Calculated properties

According to Boltzmann equation in PET-MAD, on a structure that the potential relaxed and DFT didn't, lithium orthotantalate [C2/c] (temperature: 300) has a mean lattice thermal conductivity at 300 K by the Boltzmann equation in a learned potential of 3.34 W/(m K), a lattice thermal conductivity in its best direction at 300 K by the Boltzmann equation in a learned potential of 3.62 W/(m K), a lattice thermal conductivity in its worst direction at 300 K by the Boltzmann equation in a learned potential of 3.10 W/(m K), a ratio of the best direction's lattice thermal conductivity to the worst's at 300 K by the Boltzmann equation in a learned potential of 1.17, a mean lattice thermal conductivity with one isotope of each element at 300 K by the Boltzmann equation in a learned potential of 3.35 W/(m K) and a mean width of the phonons, as a share of their frequency, at 300 K by the Boltzmann equation in a learned potential of 3.52 %.

At the Boltzmann equation in PET-MAD, on a structure that the potential relaxed and DFT didn't level, Cs2Ag2ZrTe4 [P4_2/mcm] (temperature: 300) shows a mean lattice thermal conductivity at 300 K by the Boltzmann equation in a learned potential of 0.61 W/(m K), a lattice thermal conductivity in its best direction at 300 K by the Boltzmann equation in a learned potential of 0.69 W/(m K), a lattice thermal conductivity in its worst direction at 300 K by the Boltzmann equation in a learned potential of 0.45 W/(m K), a ratio of the best direction's lattice thermal conductivity to the worst's at 300 K by the Boltzmann equation in a learned potential of 1.54, a mean lattice thermal conductivity with one isotope of each element at 300 K by the Boltzmann equation in a learned potential of 0.63 W/(m K) and a mean width of the phonons, as a share of their frequency, at 300 K by the Boltzmann equation in a learned potential of 3.61 %.